{"formula": "Ti5Nb(010) slab", "sg": "Amm2, No. 38", "case": "6.5 Å slab", "xc": "r2SCAN", "surface energy [J/m2]": 1.97}
{"formula": "TaPt", "sg": "Pmma", "case": "neutral Pt vacancy (site 1 of 2), 24-atom cell, Ta-rich", "xc": "GAM", "remark": "doubtful: it includes the strain energy of another functional's geometry", "formation energy [eV]": 3.61}